First-principles data

Calculations on Lu2PbI2 in R-3m (-0.75% biaxial strain in the (0001) plane) with rVV10 yield a lowest optical phonon frequency at Γ (imaginary shown as negative) of 54.01 cm-1.

With BLYP, we obtain for LiHfCu$_{4}$ in F-43m a lowest optical phonon frequency at Γ (imaginary shown as negative) of 96.00 cm-1.

With PBEsol, we obtain for Cu2In in C2/c (+1.2% biaxial strain in the (010) plane) a lowest optical phonon frequency at Γ (imaginary shown as negative) of 42.09 cm-1.

With PET-OMAD-S (machine-learned potential), we obtain for WZrSiGe in Pmm2 a lowest optical phonon frequency at Γ (imaginary shown as negative) of 40.10 cm-1.

With r²SCAN, we obtain for CuAu-I ordered InGaAs$_{2}$ in P-4m2 (uniaxially strained by +3% along [001]) (remark: doubtful: the differences between the cells may be largely numerical noise or rounding) a lowest optical phonon frequency at Γ (imaginary shown as negative) of 64.89 cm-1.

Calculations on GeSb$_{2}$Se$_{4}$ in R-3m (uniaxially strained by -2.25% along [0001]) with r2SCAN+rVV10 yield a lowest optical phonon frequency at Γ (imaginary shown as negative) of -26.65 cm-1.

Calculations on TiTa$_{3}$Si$_{2}$ in Fmm2 (+1.5% (001) biaxial strain) with PBEsol yield a lowest optical phonon frequency at Γ (imaginary shown as negative) of 108.3 cm-1.

Calculations on CsRb$_{2}$NbSe$_{3}$Te in Cm (uniaxially strained by +1% along [010]) with PBEsol yield a lowest optical phonon frequency at Γ (imaginary shown as negative) of 31.08 cm-1.

Calculations on Mg$_{3}$ZnO$_{4}$ in Pm with PBEsol yield a lowest optical phonon frequency at Γ (imaginary shown as negative) of 116.8 cm-1, an average electronic part of the relative permittivity of 3.392 and a long-wavelength refractive index n$_{∞}$ averaged over polarisation directions of 1.842.

With r²SCAN, we obtain for D019 Ni$_{3}$In (+3% (11-20) biaxial strain) a lowest optical phonon frequency at Γ (imaginary shown as negative) of 79.66 cm-1.

Calculations on AlIr$_{2}$Sn$_{2}$ in P-3m1 with PBEsol yield a lowest optical phonon frequency at Γ (imaginary shown as negative) of 87.39 cm-1, a phonon-induced electrical resistivity parallel to the basal plane at 300 K of 11.03 uOhm cm, a phonon-limited resistivity along the c axis at 300 K of 26.25 uOhm cm, a λ$_{ep}$ of 0.245 and a 300 K electron mean free path of 15.59 nm.

Calculations on CaBi$_{2}$HfO$_{6}$ in R3 (-3.6% (0001) biaxial strain) with HSE06 yield a lowest optical phonon frequency at Γ (imaginary shown as negative) of 73.10 cm-1.

With HSE06, we obtain for β-Si$_{3}$N$_{4}$ (+1.12% [0001]/[11-20] shear strain) a lowest optical phonon frequency at Γ (imaginary shown as negative) of 182.9 cm-1.

Calculations on SrLaAg$_{2}$Sb$_{2}$ in P-3m1 (at the lattice parameters of SrLaPd$_{2}$Sb$_{2}$) with HSE06 yield a lowest optical phonon frequency at Γ (imaginary shown as negative) of 54.01 cm-1.

Calculations on ZrPd$_{2}$Zn$_{3}$ in P4mm (at the lattice parameters of TiPd$_{2}$Zn$_{3}$) with PBEsol yield a lowest optical phonon frequency at Γ (imaginary shown as negative) of 89.76 cm-1.

Calculations on NaAg$_{2}$ScCl$_{6}$ in R3 with HSE06 yield a lowest optical phonon frequency at Γ (imaginary shown as negative) of 26.48 cm-1.

Calculations on Hg2Mg2Se3Te in P-4m2 (+1.6% biaxial strain in the (100) plane) with LDA (remark: doubtful: differences from other cells or methods may come from unequal k-meshes, smearings or other settings) yield a lowest optical phonon frequency at Γ (imaginary shown as negative) of 18.67 cm-1.

With PBEsol, we obtain for NbGa in Cmcm (-1% (010) biaxial strain) a lowest optical phonon frequency at Γ (imaginary shown as negative) of 92.58 cm-1.

Calculations on Ca$_{3}$AlO in Pm-3m (uniaxially strained by -1% along [110]) with HSE06 yield a lowest optical phonon frequency at Γ (imaginary shown as negative) of 151.6 cm-1.

With MACE-MPA-0 (machine-learned potential), we obtain for YNi$_{2}$Al$_{3}$ in P6/mmm a lowest optical phonon frequency at Γ (imaginary shown as negative) of 130.3 cm-1.

With r²SCAN, we obtain for Li4TeSeS4 in C2/m a lowest optical phonon frequency at Γ (imaginary shown as negative) of -134.2 cm-1.

With PBEsol, we obtain for NaBi$_{2}$TaO$_{6}$ in R3 (-1.5% (10-10) biaxial strain) a lowest optical phonon frequency at Γ (imaginary shown as negative) of 84.05 cm-1, an average electronic part of the relative permittivity of 5.664 and a long-wavelength refractive index n$_{∞}$ averaged over polarisation directions of 2.380.

Calculations on Ba$_{2}$TlTaO$_{6}$ in Fm-3m (at the lattice parameters of Ra$_{2}$TlTaO$_{6}$) with r²SCAN yield a lowest optical phonon frequency at Γ (imaginary shown as negative) of -78.58 cm-1, an average electronic part of the relative permittivity of 4.929, a long-wavelength refractive index n$_{∞}$ averaged over polarisation directions of 2.220 and a refractive index difference n$_{e}$ − n$_{o}$ of 0.000.

With PET-OMat-S (machine-learned potential), we obtain for CsRbHCl in R3m a lowest optical phonon frequency at Γ (imaginary shown as negative) of 45.05 cm-1.